Calculations on a free-standing HfO2 slab (parent phase: monoclinic P21/c, orientation: (001), cation layers: 6) (2×1 cell, bare, doped with 1 La for Hf and 1 interstitial H per 53 Å² cell, dopants in the outermost cation layer) with one-shot HSE06 on r2SCAN+rVV10 orbitals and geometries (remark: the same calculation in r2SCAN+rVV10 missed its lab check) yield an energy change on moving La from the middle of the film to the given site (negative if favorable) of -3.329 eV per La.
Calculations on the reaction HI* → H* + I* on Ni/Si-terminated NiSi(010) (axes b < a < c) with harmonic transition-state theory on optB88-vdW//rev-vdW-DF2 (remark: the same calculation in rev-vdW-DF2 missed its lab check on barriers; no saddle was found on the path) yield a log₁₀ of the forward rate constant k_f (s⁻¹) at 200 °C of 12.9, a log₁₀ of the forward rate constant k_f (s⁻¹) at 300 °C of 13.1, a log₁₀ of the forward rate constant k_f (s⁻¹) at 400 °C of 13.1, a log10(k_rev/s⁻¹) at 300 °C, per site at unit coverages of 0.0 and a base-10 logarithm of the reactive sticking coefficient at 300 °C of 0.0.
With r2SCAN, we obtain for an additional N atom in a-Ta2N (in one cell, at the highest saddle of the easiest endless path, with nearby atoms Ta 2.00, Ta 2.03, Ta 2.18, Ta 2.22, Ta 2.54 Å away) (remark: a learned potential made the glass; no mode is imaginary here, as the unstable one also moves the host) a frequency of the lowest of three localized N vibrations with the host held fixed of 93 cm⁻¹, a N local vibrational mode (LVM) frequency (middle of three, fixed host) of 504 cm⁻¹ and a vibration frequency of the stiffest of the three nitrogen modes in a static host of 753 cm⁻¹.
Calculations on the gas-phase dissociative electron attachment e⁻ + SnH2(OH) → SnH2 + OH⁻ with r2SCAN-D4//ωB97X-D3(BJ) (remark: not checked against measurements) yield a thermodynamic energy threshold E_thr at 0 K of 1.24 eV.
With HSE06, we obtain for substitutional Si at the C site near the interface between SiO2 and the polar faces of 4H-SiC (5.8 Å into the 4H-SiC from interface 2, the C face, (000-1), of 4H-SiC against SiO2, at a site bonded to 4 Si) (remark: one site in one model; this method missed its lab check) an isotropic hyperfine coupling constant A_iso of the 29Si nucleus with the most spin density, charge state +1 of -2.8 MHz.
With LDA, we obtain for rutile-type TiO2 with 1 Al and 1 Ta substituted on the Ti sublattice per 8-formula-unit cell (lowest arrangement found, (110) film clamped to the lattice of RuO2, space group Cm, the ideal rutile cell's axes a ≤ b) (remark: the same calculation in r2SCAN+rVV10 missed its lab check; for one orientation of the dopants; the cell is polar, so this may be a frozen ferroelectric's response; r2SCAN+rVV10 missed a lab check of how strain shifts anatase's soft mode; undoped rutile TiO2 comes out much too soft) an ω_soft (E ∥ a) of 94 cm⁻¹, a frequency of the soft mode polarized along b of 94 cm⁻¹, a frequency of the soft mode polarized along c of 106 cm⁻¹, a soft-mode share of the a-axis lattice permittivity of 0.16, a proportion of the ionic dielectric response along b arising from the soft phonon of 0.16 and a proportion of the ionic dielectric response along c arising from the soft phonon of 0.13.
With scalar-relativistic ωB97M-V, we obtain for an isolated neutral N–Ar atom pair (lowest electronic state found, relative to the separate atoms) (remark: not checked against measurements) an interaction energy at a separation of 1.4 Å of 5.193 eV, an interaction energy at a separation of 1.5 Å of 4.097 eV, an interaction energy at a separation of 1.6 Å of 3.435 eV, an interaction energy at a separation of 1.8 Å of 2.796 eV, an interaction energy at a separation of 2 Å of 1.628 eV and an interaction energy at a separation of 2.2 Å of 0.825 eV.
With ωB97M-V/SMD//B3LYP-D4, we obtain for the aqueous cleavage of the Si-O bond of Si(NHSiH3)2(OH)-OSiH3 (a cluster model of silicon oxynitride) by HF (3 further explicit waters, etchant at 1 mol/L, associative path) (remark: this method missed its lab check; in ωB97M-V/SMD it lies below a neighboring minimum, so is no barrier from that side) a TS2 free energy referenced to the free reactants (H-transfer step, T = 25 °C) of 40.0 kJ/mol.